Computed values

We ran r2SCAN+D3(BJ) on a neutral F interstitial in ordered ZrW0.5Mo0.5S4 (Pmm2) (24-atom cell) (remark: doubtful: the cell, or its vacuum, may be too small for this result) and found that its DOS near EF (about ±0.4 eV) is 0.490 states/eV per atom.

When a substitutional Br impurity at the S site (site 3 of 3) in ordered In0.125Ga0.875Se0.625S0.375 (P1) (1 in 6) is calculated with r2SCAN+D3(BJ), the total magnetic moment per cell is 1.001 μ_B and the max. atomic spin moment ms is 0.132 μ_B.

When Cl substituting for S (site 4 of 4) in Cd4HgS4Se (P1) (1 in 16) is calculated with r²SCAN, the a-axis length is 4.225 Å, the unit cell dimension b is 5.969 Å, the length of lattice vector c is 11.16 Å, the ⟨dNN⟩ (dopant site, 4-fold coordination) is 2.869 Å and the change in cell volume per atom is 1.677 %.

We ran HSE on a MnSbS2Cl(010) slab (Pnma) (7.5 Å film) (remark: not the ground state) and found that its calculated electronic band gap is 2.6 eV.

We ran GGA-PBEsol on a half-Heusler PdZrGe(110) slab (4.3 Å film) and found that its electron affinity χ is 3.9 eV.

When a NiNbHfSi2(010) slab (C2/m) (5.7 Å film) is calculated with N12, the calculated electronic band gap is 0.0 eV.

When ordered Hf0.5Ti0.5Te2 (P2/m) is calculated with rVV10, the DOS near EF (about ±0.4 eV) is 0.484 states/eV per atom.

When a Ga3RhSr(100) slab (I4mm) (8.7 Å film) is calculated with HSE, the work function Φ is 3.3 eV.

When a TcRb2Br2I4(110) slab (C2/m) (12.3 Å film) is calculated with GGA-PBEsol, the work function Φ is 5.2 eV.

When the (100) surface of TaNb8 (I4/mmm) (14.7 Å film) is calculated with r2SCAN+SOC (remark: doubtful: it includes the strain energy of another functional's geometry), the surface energy is 2.4 J/m².

We ran r²SCAN on a La5As4Bi(110) slab (I4/mmm) (6.2 Å film) and found that its VBM depth below vacuum is 3.8 eV.

When a substitutional Ag impurity at the Zn site in Zn4ScCa (F-43m) (1 in 16) is calculated with HSE, the DOS near EF (about ±0.4 eV) is 0.424 states/eV per atom.